Simulation summary

Within r2SCAN+D3(BJ), the (0 1 0) face of MgIn2 (space group C2/m) (8.7 Å thick layer) (remark: doubtful: it includes the strain energy of another functional's geometry) is found to have a surface energy of 0.77 J/m2.

Within r2SCAN+D3(BJ), the (0 1 0) face of Si2N2O (space group Cmc2_1) (8.2 Å thick layer) (remark: doubtful: it includes the strain energy of another functional's geometry) is found to have a surface energy of 2.44 J/m2.